Task: estimate the PBEsol ΔSCF on r²SCAN+rVV10 geometries result for a Si atom (bonded to 3 H and N) of intact adsorbed SiH3(NiPr2) on O-covered Mo(110) (0.50 ML, threefold sites, 2×1) (coverage 0.89 per nm²) (remark: not checked against measurements; at best metastable, as a reacted form is lower).
Answer: Si 2p3/2 CLS (reference: Si bonded to 3 H and N in SiH3(NiPr2) gas, WF of the adsorbate-free surface added) -0.62 eV

Q: What does transition-state theory on rev-vdW-DF2//r²SCAN+rVV10 give for the reaction Ru(chd)(CO)2* + H2 → Ru(chd)(CO)2(H2) (which leaves the surface) on amorphous Si3N4 with 4.3 NH2 and 4.3 NH per nm², carrying the product of Ru(chd)(CO)3 → Ru(chd)(CO)2* + CO (1.16 nm² cell, gas at 10 Pa) (remark: not checked against measurements; its edge-sharing tetrahedra may be unusually reactive; one patch of a glass that a learned potential made; the slab has a lower form)?
A: The Arrhenius activation energy of the reaction from the adsorbed state at 250 °C is 0.86 eV, the log10(k/s⁻¹) from the adsorbed state at 250 °C is 4.2, the log10 kr (reverse reaction, kr in s⁻¹) at 250 °C is 8.8 and the base-10 logarithm of the reactive sticking coefficient, 250 °C is -8.1.

Task: estimate the LAK on r²SCAN geometries result for the P-4m2 phase of Si3Ge in which tin substitutes for 12.5% of the germanium atoms (1.5×10²¹ dopants per cm³) (ordered alloy, periodic array of neutral dopants, at the undoped r2SCAN lattice, no spin-orbit coupling) (remark: not checked against measurements).
Answer: impurity scattering potential for electrons (rms matrix element times cell volume) at q = 1.14 Å⁻¹ and 0.20 eV from the conduction band edge 6 eV Å³

Q: What does PBEsol (partly with r²SCAN force constants) + T-matrix give for P on N's site in wurtzite AlN (P63mc) (neutral) (remark: not checked against measurements)?
A: The frequency of resonant phonon scattering is 4.9 THz.

Task: estimate the binary-encounter-Bethe (BEB) theory on Hartree-Fock orbitals with an ωB97M-V threshold result for gaseous SiMe2F2 (name: difluorodimethylsilane) (remark: not checked against measurements).
Answer: Maxwellian electron-impact ionization rate coefficient at Te = 2 eV 6.9e-17 m³/s, Maxwellian electron-impact ionization rate coefficient at Te = 3 eV 8.2e-16 m³/s, Maxwellian electron-impact ionization rate coefficient at Te = 5 eV 7.4e-15 m³/s and Maxwellian electron-impact ionization rate coefficient at Te = 10 eV 5e-14 m³/s

Q: What does B3LYP-D4/C-PCM with 12 explicit outer waters give for [Fe(NO3)(OH)(H2O)4]+ (solvent: water) (octahedral, sextet, ligand bound by 1 O; ligand, in any protonation state: nitrate)?
A: The avg. d(Fe–O_ligand) is 2.143 Å, the mean iron–oxygen distance for coordinated OH⁻ is 1.869 Å, the average Fe–O distance to the coordinated water molecules is 2.082 Å, the number of hydrogen bonds donated to outer-sphere water molecules is 8 and the total number of HBs accepted from the outer solvating waters is 3.

Q: What does transition-state theory on HSE06-D3(BJ)//r²SCAN+rVV10 give for the reaction O-H* + Ru(chd)(CO)3 → O-Ru(CO)3(chd·H)* (Ru(chd)(CO)3 = tricarbonyl(1,3-cyclohexadiene)ruthenium) at a full inhibitor layer of bis(dimethylamino)dimethylsilane (bound by SiMe2(NMe2)2 + H* → SiC4H12N* + C2H7N; 0.7 per nm²) on methylated amorphous SiO2 (a model of SiOCH), with 2.8 Si-CH3 and 1.4 OH per nm² (1.45 nm² cell, gas at 10 Pa) (remark: not checked against measurements; from a constrained structure, not a true saddle; one patch of a glass that a learned potential made; the slab may have a lower form; with estimated vibrations)?
A: The log10(k/s⁻¹) from the adsorbed state at 250 °C is -22.3.

Task: estimate the r²SCAN ΔSCF on r²SCAN+rVV10 geometries result for a C atom (bonded to H and 2 C; one of 3 alike) of intact adsorbed pyridine on amorphous InGaZnO4 with 6.9 OH per nm² (coverage 0.86 per nm²) (remark: not checked against measurements; one small patch, and a learned potential made the glass; the surface is metastable, as it has a lower form; a bond of the surface opens).
Answer: core-level C 1s binding-energy shift (relative to C bonded to H and 2 C in gaseous pyridine, 1.39 and 1.39 Å from its heavy neighbours) -0.47 eV, initial-state part of the C 1s shift (relative to C bonded to H and 2 C in gaseous pyridine, 1.39 and 1.39 Å from its heavy neighbours) 0.62 eV and final-state (screening) part of the C 1s shift (relative to C bonded to H and 2 C in gaseous pyridine, 1.39 and 1.39 Å from its heavy neighbours) -1.09 eV

Task: estimate the B2GP-PLYP-D3(BJ)//ωB97X-D3(BJ) result for the gas-phase dissociative electron attachment e⁻ + GaMe2(NiPr2) → GaMe(NiPr2)⁻ + CH3 (remark: not checked against measurements).
Answer: thermochemical onset at 0 K 2.03 eV

Q: What does scalar-relativistic r²SCAN give for an isolated pair of neutral Sb and Hf atoms (lowest electronic state found, spin-unrestricted) (remark: spin-contaminated, so the true ground state's may differ)?
A: The 2M_S at R = 1.5 Å is 1, the 2M_S at R = 1.6 Å is 1 and the 2M_S at R = 1.8 Å is 1.

Q: What does r2SCAN meta-GGA give for an extra Cd atom in hydrogenated amorphous silicon nitride (SiN:H) with 20% H (charge +2, mean over cells' lowest sites) (remark: this method missed its lab check; the glass is a bond-switching model)?
A: The nearest-neighbor distance of Cd is 2.27 Å.

Q: What does RPBE give for the C_Si defect in C54 TiSi2 (#70) (remark: not checked against measurements)?
A: The lowest principal value of the force dipole tensor (positive when it dilates the crystal) is -10.4 eV, the P2, elastic dipole tensor eigenvalue with P1 ≤ P2 ≤ P3 (positive for expansion) is -5.8 eV and the P1 (elastic dipole principal values ordered P1 ≥ P2 ≥ P3, positive for dilatation of the crystal) is -2.1 eV.

Q: What does LAK ΔSCF on r²SCAN geometries give for a metal with a share of the trapped electrons at an O vacancy holding one H (charge -1; with two electrons trapped on metals) in In-Ga-Zn oxide (amorphous, 3:1:1 metal atomic ratio) (remark: not checked against measurements; a learned potential made the glass; without the cell's charged background, about 0.2 eV higher per unit of positive charge; most sites may ionize in a larger cell; some sites include a lasting rearrangement of the glass; most sites are probably less stable than at charge +1)?
A: The Ga 2p BE shift vs. the defect-free film's Ga mean (average of 5 Ga sites) is -0.46 eV, the Ga 2p CLS (min. of 5 Ga sites, site BE minus average Ga BE in the defect-free film) is -0.92 eV, the Ga 2p core-level binding energy shift relative to the Ga average in the defect-free film (maximum over 5 sites where the atom is Ga) is -0.02 eV, the In 3d BE shift vs. the defect-free film's In mean (average of 10 In sites) is -0.49 eV, the In 3d CLS (min. of 10 In sites, site BE minus average In BE in the defect-free film) is -0.98 eV and the In 3d core-level binding energy shift relative to the In average in the defect-free film (maximum over 10 sites where the atom is In) is -0.12 eV.

Task: estimate the HSE06 hybrid DFT result for the W_i defect in c-BN (remark: a lower state may be missing; not converged with the cell's size; spin-orbit coupling matters here, and is left out; less sure for a partly filled d or f shell; the host's gap may be too narrow; this method missed its lab check).
Answer: (0/-2) thermodynamic transition level above the valence band edge 5.44 eV and (0/-2) thermodynamic transition level below the conduction band edge 0.35 eV

Task: estimate the r²SCAN+rVV10 result for h-BN-like Al0.75Sc0.25N with 50% Ga substitution on the cation sublattice, layers constrained to be planar (stress-free, one quasi-random Ga24Sc12Al12N48 cell) (remark: not checked against measurements).
Answer: total energy relative to the wurtzite structure 235.4 meV per formula unit

Q: What does scalar-relativistic r²SCAN give for the isolated neutral Mg–Hg diatomic system (lowest electronic state found, spin-unrestricted)?
A: The 2M_S at R = 0.25 Å is 2, the 2M_S at R = 0.3 Å is 0.00, the 2M_S at R = 0.35 Å is 2, the 2M_S at R = 0.4 Å is 2, the 2M_S at R = 0.45 Å is 2 and the 2M_S at R = 0.5 Å is 2.

Q: What does rev-vdW-DF2//r²SCAN+rVV10 give for tetrakis(tert-butoxo)hafnium adsorbed on a full inhibitor layer of butanethiol (bound by BuSH → C4H9* + S* + ½ H2; 2.7 per nm²) on bare W(110) (1.48 nm² cell) (remark: not checked against measurements; the inhibitors move aside, over an unknown barrier)?
A: The non-dissociative adsorption energy (negative if bound) is -0.80 eV.

Q: What does rev-vdW-DF2 give for CH3CH2CH2C adsorbed on the Ir (111) facet (remark: this method missed its lab check)?
A: The ΔE_form (ref. CH4(g) and H2(g)) is 1.76 eV.

Task: estimate the r²SCAN-D4/SMD//B3LYP-D4 result for the Si(NHSiH3)(OH)2-NHSiH3 + H2O reaction in aqueous solution (Si–N cleavage, silicon nitride cluster model) (3 further explicit waters, in pure water, associative path) (remark: this method missed its lab check; in ωB97M-V/SMD it lies below a neighboring minimum, so is no barrier from that side).
Answer: relative Gibbs energy of TS3 (Si-N scission, 25 °C, separated reactants = 0) 21.4 kJ mol⁻¹

Task: estimate the binary-encounter-Bethe (BEB) theory on Hartree-Fock orbitals with an ωB97M-V threshold result for gaseous Fe(CO)3(NMe3) (name: tricarbonyl(trimethylamine)iron) (remark: not checked against measurements; Hartree-Fock's electronic state may differ from DFT's).
Answer: total electron ionization cross section at 50 eV 17.9 Å², total electron ionization cross section at 70 eV 20.0 Å², total electron ionization cross section at 100 eV 20.4 Å², total electron ionization cross section at 200 eV 17.4 Å², total electron ionization cross section at 500 eV 10.9 Å² and total electron ionization cross section at 1000 eV 6.76 Å²

Q: What does vdW-DF2 give for SiCl2(ads) on clean Ru(0001) (coverage 0.99 per nm², reacted: split into SiCl (on Ru) and Cl (on Ru), 1 Si-Cl bond opened) (remark: the same calculation in r2SCAN+rVV10 missed its lab check; other products may be lower)?
A: The E_ads for reactive adsorption from the gas phase (negative if exothermic) is -3.00 eV.

Q: What does HSE06-D3(BJ)//r²SCAN+rVV10 give for the etch step F2(g) → F (on a further Si and a further Si) + F (on a further Si), with the surface's Si-Si parted (the first reaction of F2 near the Si-Ge back bond of (*Ge)SiF3; once the site has reacted with 2 F2; Ge in place of two of the site's Si neighbours) on mono-F-terminated Si(100)-(2×1) (one F bonded to each dimer atom) (1.18 nm² cell) (remark: r2SCAN+rVV10 missed its lab check on barriers; another bond may react more easily; the saddle may be that of another motion)?
A: The activation energy Ea, referenced to the adsorbed state is 0.11 eV, the energy of the TS referenced to the separated reactants is 0.06 eV, the Eb,rev is 5.53 eV and the effective activation energy Ea,eff (largest uphill climb from any state to a later one) is 0.11 eV.

Q: What does r2SCAN meta-GGA give for an O atom (bonded to 3 In and 1 Zn; 3.43 Å from the defect) at an O vacancy holding one H (charge +1; as H on metal; the missing O was bonded to 2 In and 1 Zn; nearest metals In at 2.0 Å, Zn at 2.1 Å, In at 2.1 Å, Ga at 3.5 Å and In at 3.5 Å) in In-Ga-Zn oxide (amorphous, 4:2:3 metal atomic ratio) (remark: not checked against measurements; a learned potential made the glass; without the cell's charged background, about 0.2 eV higher per unit of positive charge; with the core hole its sign may differ)?
A: The ΔEB(O 1s, initial state) with respect to the pristine-film O average is 0.10 eV and the O 1s binding energy shift without final-state effects, relative to the same atom in the absence of the defect is 0.08 eV.

Task: estimate the RPBE result for Sn_5 cluster on uncovered β-Mo2N(001) (unreacted with the surface) (remark: the same calculation in r2SCAN+rVV10 missed its lab check).
Answer: energy of the heaped or upright form less the flat-lying form 0.73 eV